When Y4Se3O4 (space group Amm2) is calculated with r2SCAN+D3(BJ)-ATM, the electron effective mass is 0.16 m_0.

When CdSb2 (space group P4_32_12) is calculated with HSE06, the electron effective mass is 0.12 m_0.

When AgAuIn2Se4 (space group I-4) is calculated with HSE06, the electron effective mass is 0.05 m_0.

When LiSrAs (space group P-6m2) is calculated with LDA, the electron effective mass is 0.83 m_0.